Computed values

| Formula | Case | Method | Remark | Result |
|---|---|---|---|---|
| α-cristobalite SiO2(101) with 4.9 single silanols per nm² | reaction O-SiH2(NEt2)* + N2H4 → O-SiH2(NHNH2)* + HNEt2 (co-reactant's ligand exchange; following O-H* + SiH2(NEt2)2 → O-SiH2(NEt2)* + HNEt2; the grafted Si is bonded to one O of the surface), 1.63 nm² cell | HSE06-D3(BJ)//r²SCAN+rVV10 | r2SCAN+rVV10 missed its lab check on barriers; a higher saddle may lie on the way | reaction barrier with respect to the adsorbed initial state 0.83 eV; transition state energy ETS referenced to the non-interacting reactants -0.05 eV; overall ΔE‡ including the desorption step (greatest rise from any state to any that follows it) 0.99 eV |
| (111) surface of germanium with every outermost atom terminated by a single hydrogen atom | etch step (*Ge)GeHCl2 → *GeCl + GeHCl(g) (GeHCl leaving), 1.25 nm² supercell | HSE06-D3(BJ)//r²SCAN+rVV10 with a ωB97M-V cluster correction | r2SCAN+rVV10 missed its lab check on barriers; a lower path may exist; the saddle may be that of another motion | activation energy Ea 1.42 eV; reverse barrier from an intermediate 0.45 eV; effective activation energy Ea,eff (largest rise from any state to any subsequent state, desorption included) 1.65 eV |